Simulation summary

Within HISS, O interstitial in low-density amorphous InGaZnO<sub>4</sub> (4.75 g/cm³) (at a site where it rests at charge 0 as a peroxide ion, with O bonded to Zn at 1.95 Å, In at 2.15 Å, and O bonded to Zn at 2.12 Å, In at 2.29 Å, In at 2.31 Å, Fermi level at the conduction band minimum, against ½O2) (remark: a learned potential made the glass; not checked against measurements, and a related check on crystals missed; one site in one model) is found to have a ΔE<sub>f</sub> (charge 0) of 1.03 eV and a ΔE<sub>f</sub> (charge -2) of -1.67 eV.